First-principles data

Crystal, Case, Functional, Remark, Surface stress along the cell's 6.76 Å edge (positive if tensile) [N/m], Surface stress perpendicular to the cell's 6.76 Å edge (positive if tensile) [N/m], Magnitude of the shear surface stress along the cell's 6.76 Å edge [N/m]
a free-standing (-111) film of 5 cation layers cut from monoclinic (P21/c) ZrO2, with 1 × (3 O replaced by 2 N) on each face per 44 Å² cell, r2SCAN+rVV10, not checked against measurements, 1.33, 4.05, 0.03